Simulation summary

Calculations on Ta substituting for Zr in ScZrBi (I4/mmm, tetragonal) (1 out of 10) with DFT-PBEsol yield an electronic density of states near the Fermi level (within about 0.4 eV) of 0.914 states/eV per atom.
With DFT-PBEsol, we obtain for N substituting for C in MgZr$_3$C$_2$ (P6$_3$/mmc, hexagonal) (1 out of 12) a substitutional energy of -2.10 eV.
Calculations on Ru$_2$CuAl$_3$ (Cmmm, orthorhombic) with DFT (r2SCAN) yield a lattice parameter a of 4.126 Å, a lattice constant b of 12.50 Å, a unit cell dimension c of 3.050 Å, a volumetric mass density of 7.319 g cm⁻³, an average nearest-neighbor distance of 2.537 Å and a shortest interatomic contact of 2.504 Å.
As measured, Au (Fm-3m) has a work function of 5.3 eV (approximate value). With HISS, we obtain for the (311) surface of Au (Im-3m) (9.3 Å film) a WF of 5.22 eV.
Calculations on Cd substituting for Na (site 1 of 2) in KNa$_2$SbCl$_6$ (R3, rhombohedral) (1 out of 8) with DFT-PBEsol yield a substitutional energy of 3.45 eV.
With DFT-PBEsol, we obtain for a neutral Ga-on-Hf antisite (6-fold site) in Hf$_3$GaC$_2$ (P6$_3$/mmc, hexagonal) (36-atom cell, chemical potentials of the pure elements) an energy of formation of 5.47 eV.
Calculations on CaPbTe$_2$ (P4/mmm, tetragonal) with DFT (r2SCAN) yield a lattice parameter a of 4.579 Å, a unit cell dimension c of 6.474 Å, a volumetric mass density of 6.147 g cm⁻³, an average nearest-neighbor distance of 3.237 Å and an average distance between Te and its 6 nearest neighbours of 3.238 Å.
Calculations on the (100) surface of MnIr2Co (I-4m2) (7.3 Å film) with DFT (r2SCAN) (remark: doubtful: it includes the strain energy of another functional's geometry) yield a surface energy per unit area of 2.45 J m-2.
With DFT (r2SCAN), we obtain for Ag$_3$SiTe$_4$ (I-42m, tetragonal) a lattice parameter a of 6.249 Å and a unit cell dimension c of 12.51 Å.
With DFT (r2SCAN), we obtain for La substituting for Ba (10-fold site) in BaBS3 (P1) (1 in 6) a lattice parameter a of 4.365 Å, a lattice constant b of 6.697 Å, a unit cell dimension c of 9.275 Å, a mean dopant-site bond length (CN = 10) of 3.090 Å and a volume change per atom of -3.822 %.
Calculations on the (100) HfPt$_2$Cu surface (I4/mmm, tetragonal) (7.9 Å thick layer) with WC yield an electronic density of states near the Fermi level (within about 0.2 eV) of 0.845 states/eV per atom.
Calculations on the (001) CoVO$_4$ surface (C2/m, monoclinic) (17.8 Å thick layer) with HISS yield a calculated E$_g$^dir of 3.414 eV.